Computed values

Compound & Space group & Functional & Remark & Heat of formation [eV per atom] \\
\hline
ClScSe & Pmmn, no. 59 & PET-OMAD-S+D3(BJ) (machine-learned potential) & - & -1.94 \\
In4Al2N3P3 & P3m1 & GGA-PBEsol & - & -0.17 \\
Ag2Cu3Pt2 & R3m, no. 160 & vdW-DF2 & doubtful: it includes the strain energy of another functional's geometry & 0.10 \\
NbCo2NiSi5 & P3m1 & OFR2 & doubtful: it includes the strain energy of another functional's geometry & -0.47 \\